Simulation summary

When the reaction Ru(dmpd)2* + H* → Ru(dmpd)* + Hdmpd* on Ru(10-11) (Hdmpd: 2,4-dimethyl-1,3-pentadiene, dmpd: 2,4-dimethylpentadienyl) is calculated with optB88-vdW//rev-vdW-DF2 (remark: the same calculation in rev-vdW-DF2 missed its lab check; the path may rise further; only an estimate, as no saddle converged), the activation barrier from reactants adsorbed at infinite separation is 1.28 eV.
When *CH3CH2C(O)CHCHCHCH + *O → *CH3CH2C(O)CHCHCCH + *OH on Mo(110) is calculated with RPBE//rev-vdW-DF2, the activation barrier from reactants adsorbed at infinite separation is 1.79 eV.
When the reaction Ir(hfac)(CO)2* + H* → Ir(CO)2* + Hhfac* on Ir(111) (Hhfac: hexafluoroacetylacetone (enol), hfac: hexafluoroacetylacetonate) is calculated with optB88-vdW//rev-vdW-DF2 (remark: the same calculation in rev-vdW-DF2 missed its lab check; the saddle is only one stage's, and another may be higher; DFT didn't follow the whole path), the activation barrier from reactants adsorbed at infinite separation is 1.05 eV.
When the surface step SiCH3* + H* → CH4* + Si* over Si-terminated MoSi2(112) (tetragonal phase) is calculated with RPBE//rev-vdW-DF2 (remark: the surface itself rearranges), the activation barrier from reactants adsorbed at infinite separation is 2.14 eV.
When *CH3CH2C(O)CHCHCHCH + *O → *CH3CHC(O)CHCHCHCH + *OH on Rh(111) is calculated with optB88-vdW//rev-vdW-DF2 (remark: the same calculation in rev-vdW-DF2 missed its lab check; the barrier may be too low, as DFT didn't follow the whole path), the activation barrier from reactants adsorbed at infinite separation is 0.86 eV.
When the elementary step IrCl(CO)3* + AlCl2* → Ir(CO)3* + AlCl3* on Al/Ir-terminated IrAl(110) is calculated with optB88-vdW//rev-vdW-DF2 (remark: the same calculation in rev-vdW-DF2 missed its lab check; only an estimate, as no saddle converged; the top lies below the separated reactants or products), the activation barrier from reactants adsorbed at infinite separation is -0.02 eV.
When the surface reaction NH3_ads + O_ads → NH2_ads + OH_ads on Si-terminated C54-TiSi2(111) is calculated with rev-vdW-DF2 (remark: this method missed its lab check), the activation barrier from reactants adsorbed at infinite separation is 0.58 eV.
When the reaction Co(iPr-amd)* + H* → Co* + HiPr-amd* on Co(0001) (HiPr-amd: N,N'-diisopropylacetamidine, iPr-amd: N,N'-diisopropylacetamidinate) is calculated with optB88-vdW//rev-vdW-DF2 (remark: the same calculation in rev-vdW-DF2 missed its lab check; the saddle is only one stage's, and another may be higher; DFT didn't follow the whole path), the activation barrier from reactants adsorbed at infinite separation is 1.65 eV.
We ran r²SCAN+rVV10//rev-vdW-DF2 on the reaction CH2CH* + O* → CH2C* + OH* on W(110) (remark: the same calculation in rev-vdW-DF2 missed its lab check) and found that its activation barrier from reactants adsorbed at infinite separation is 1.74 eV.
When the reaction TiCl4* + Al* → TiCl3* + AlCl* on Al-terminated γ-TiAl(110) is calculated with optB88-vdW//rev-vdW-DF2 (remark: the same calculation in rev-vdW-DF2 missed its lab check; the saddle is only one stage's, and another may be higher; DFT didn't follow the whole path), the activation barrier from reactants adsorbed at infinite separation is 0.19 eV.
When the reaction Ni(CH3)Cl* + H* → NiCl* + CH4* on Al/Ni-terminated NiAl(110) is calculated with rev-vdW-DF2 (remark: this method missed its lab check; the saddle is only one stage's, and another may be higher; DFT didn't follow the whole path), the activation barrier from reactants adsorbed at infinite separation is 0.40 eV.
We ran r²SCAN+rVV10//rev-vdW-DF2 on the reaction TaF* + H* → Ta* + HF* on N-terminated ε-TaN(10-11) (remark: the same calculation in rev-vdW-DF2 missed its lab check; freeing the products takes more than this barrier; a reactant or product has no intact minimum) and found that its activation barrier from reactants adsorbed at infinite separation is 3.79 eV.
We ran optB88-vdW//rev-vdW-DF2 on the reaction H2* + Br* → HBr* + H* on Si-terminated TiSi(210) (axes b < c < a) (remark: the same calculation in rev-vdW-DF2 missed its lab check) and found that its activation barrier from reactants adsorbed at infinite separation is 1.62 eV.